First-principles data

gallium monoarsenide, point defect Pt_Ga, charge +1, spin 1, about Cs symmetry, nucleus: As with 4 Ga at 2.45 to 2.46 Å, 6.2 Å from the atom with the most spin, mean of 2 alike, the higher in isotropic coupling's size of 2 such; HSE (remark: the ground state is unsure; sensitive to the k-mesh); eQV_zz/h at the ⁷⁵As nucleus 13.9 MHz; η_EFG 0.07; spin-up minus spin-down electron count in the atom's Voronoi cell 0.026 electrons; s-orbital spin population in the atom's PAW sphere 0.002 electrons; local p-channel spin population (PAW-sphere projection) 0.013 electrons